Calculated properties

| formula | space group | case | functional | remark | result |
|---|---|---|---|---|---|
| (11-20)-oriented rhombohedral La2NiZnO6 surface | R-3, no. 148 | 5.5-Å-thick slab | DFT (LDA) | - | electron affinity χ 6.04 eV |
| cubic Rb2NbCl6 | Fm-3m, no. 225 | substitutional bromine on the chlorine site, 1 in every 24 substituted | DFT-PBEsol | - | N(E) within ~0.4 eV of EF 0.767 states/eV per atom |
| monoclinic Pb7Se3Te4 | Cm, no. 8 | neutral hydrogen interstitial defect, supercell size: 42 atoms | DFT-HSE06 | - | theoretical width of the largest electronic gap close to EF 0.983 eV; theoretical electronic gap between occupied and empty levels 0.000 eV |
| tetragonal Y2Pd5Ge2 | P4/mmm, no. 123 | - | MACE-MPA-0 (machine-learned potential) | - | atomic volume 18.1 Å³/atom |
| hexagonal TiVInC | P63mc, no. 186 | neutral interstitial titanium, relative to the pure elements, supercell of 32 atoms | DFT-r2SCAN | - | energy of formation 5.53 eV |
| purple plague (AuAl2) | - | substitutional lead on the gold site, 1 in every 16 substituted | r²SCAN+rVV10 | doubtful | N(E) within ~0.4 eV of EF 0.279 states/eV per atom |
| trigonal HgAs2 | P-3m1, no. 164 | - | PET-OMAD-S+D3(BJ) (machine-learned potential) | - | lowest zone-centre optic mode frequency (negative when imaginary) 69.51 cm^-1 |
| monoclinic CoI3 | C2/m, no. 12 | neutral iodine vacancy (site 1 of 2), in the iodine-rich limit, using a cell of 32 atoms | DFT-r2SCAN | doubtful: it includes the strain energy of another functional's geometry | energy of formation 1.22 eV |